{"compound": "adsorbate-free Cu(100) surface", "system": "ordered monolayer of the thiol C11H22S (R-SH → RS* + ½ H2, R = undec-10-enyl), Γ = 4.51 molecules nm⁻², 2/cell", "method": "optB88-vdW on rev-vdW-DF2 geometries", "remark": "this kind of calculation missed its lab check; without the metal adatoms that real thiolates bind; such changes were mostly too negative; noisy by about 0.05 eV", "change in work function on coating [eV]": -1.52}